DFT results

Q: What does GFN1-xTB (tight binding) give for monoclinic Ge$_{2}$C in P2$_{1}$, monoclinic?
A: The density of states within about 0.4 eV of the Fermi energy is 0.044 states/eV per atom.

Q: What does r²SCAN give for a neutral Zr interstitial in Zr2S3 in P-31c (40-atom cell)?
A: The density of states within about 0.4 eV of the Fermi energy is 0.513 states/eV per atom.

Q: What does GGA-PBEsol give for a neutral vacancy on the germanium sublattice in tetragonal Ga$_{2}$GeBi in I$\bar{4}$2d, tetragonal (supercell of 32 atoms)?
A: The density of states within about 0.4 eV of the Fermi energy is 0.514 states/eV per atom.

Task: estimate the WC result for substitutional zinc on the copper site (site 3 of 3) in monoclinic Pt$_{6}$Cu$_{5}$Al in C2/m, monoclinic (site fraction 1/15).
Answer: density of states within about 0.4 eV of the Fermi energy 0.583 states/eV per atom

Task: estimate the r²SCAN result for cubic uranium arsenide (UAs) in Pm$\bar{3}$m, cubic.
Answer: density of states within about 0.4 eV of the Fermi energy 1.073 states/eV per atom, spin polarization P close to the Fermi level 88.91 % and maximum spin magnetic moment on a single atom 2.768 Bohr magnetons
When UAs (Fm-3m) is measured, the ordered moment is 2.2 μB (for U).

Task: estimate the r2SCAN+rVV10 result for substitutional nickel on the cobalt site in orthorhombic LaCoC$_{2}$ in Amm2, orthorhombic (site fraction 1/8).
Answer: density of states within about 0.4 eV of the Fermi energy 0.349 states/eV per atom

Q: What does GGA-PBEsol give for substitutional nickel on the chromium site in trigonal VW$_{4}$CrN$_{6}$ in P3m1, trigonal (site fraction 1/4) (remark: doubtful)?
A: The density of states within about 0.4 eV of the Fermi energy is 0.478 states/eV per atom, the spin polarization P close to the Fermi level is 5.90 %, the cell spin magnetic moment is 2.078 Bohr magnetons and the maximum spin magnetic moment on a single atom is 1.588 Bohr magnetons.

Q: What does r²SCAN give for substitutional nickel on the copper site in tetragonal Co$_{2}$CuAl$_{3}$ in P4/mmm, tetragonal (site fraction 1/4)?
A: The density of states within about 0.4 eV of the Fermi energy is 0.391 states/eV per atom.

Q: What does HISS give for monoclinic Au$_{5}$Ag$_{4}$In$_{6}$ in Cm, monoclinic?
A: The density of states within about 0.4 eV of the Fermi energy is 0.304 states/eV per atom.

Task: estimate the mBEEF result for Ni substituting for Cu (next to 8 Al and 3 Co) in IrCoCu2Al6 in P3m1 (12.5% Ni).
Answer: density of states within about 0.4 eV of the Fermi energy 0.299 states/eV per atom

Q: What does GGA-PBEsol give for orthorhombic Sr$_{6}$AgIn in Fmmm, orthorhombic (remark: doubtful: it relaxed to a cell whose proportions differ from the given one's by over 8%)?
A: The density of states within about 0.4 eV of the Fermi energy is 0.966 states/eV per atom.

Task: estimate the HSEsol result for a neutral vacancy on the barium sublattice in cubic Ba$_{3}$SrAu$_{4}$ in Im$\bar{3}$m, cubic (supercell of 32 atoms).
Answer: density of states within about 0.4 eV of the Fermi energy 0.627 states/eV per atom